Simulation summary

optB88-vdW//rev-vdW-DF2 predicts that the reaction Ru(dmbd)(CO)3(g) + 5/4 CH3CH2OH(g) → Ru(s) + 5/4 dmbd(g) + 5/4 CH3CHO(g) + 3/2 CO2(g) (dmbd: 2,3-dimethylbutadiene) (remark: this method missed its lab check, putting depositions too far uphill) has an electronic energy of reaction of 0.17 eV, a reaction free energy at 200 °C with each gas at 1 bar of -1.06 eV, a reaction free energy at 300 °C with each gas at 1 bar of -1.29 eV and a reaction free energy at 400 °C with each gas at 1 bar of -1.51 eV.
HSE06 on r²SCAN geometries gives C-doped InAs (F-43m, 6.25% of As sites substituted, 1.1×10²¹ cm⁻³) (neutral dopants in a periodic supercell, lattice constants fixed at the undoped r2SCAN+rVV10 values, without SOC) (remark: this method missed its lab check) a rigid-band blue shift of the absorption edge of the undoped host at the same hole density of 0.592 eV, a hole optical mass from rigid-band filling of the pure host to the same carrier concentration of 0.477 m_0 and a rigid-band unscreened plasma energy of the pristine host at equal hole density of 1.79 eV.
HSE06 gives a-In-Zn-O (In:Zn = 1:2) containing an F_i defect (fluoride site at q = -1, bond lengths F–Zn 2.13 and 2.14 Å, F–In 2.49 Å, E_F at the CBM, relative to ½F2) (remark: a learned potential made the glass; not checked against measurements; one site in one model) a formation energy in charge state -1 of -3.27 eV.
transition-state theory on HSE06-D3(BJ)//r²SCAN+rVV10 gives the reaction O-H* + Hf(NMe2)4 → O-Hf(NMe2)3* + HNMe2 (Hf(NMe2)4 = tetrakis(dimethylamido)hafnium) at a full inhibitor layer of trimethoxy(propyl)silane (bound by Si(nPr)(OMe)3 + H* → SiC5H13O2* + CH4O; 2.5 per nm²), less one molecule per cell, on amorphous HfO2 film surface with an areal OH density of 6.7/nm² (1.19 nm² periodic slab, gas held at 10 Pa) (remark: not checked against measurements; from a constrained structure, not a true saddle; one patch of a glass that a learned potential made; the top may be a constrained point on the way into the layer; with estimated vibrations) a log10 of the net turnover frequency in s⁻¹ at 150 °C, neglecting competing reactions of -7.3, a log10 of the net turnover frequency in s⁻¹ at 250 °C, neglecting competing reactions of -7.4 and a log10 of the net turnover frequency in s⁻¹ at 350 °C, neglecting competing reactions of -7.4.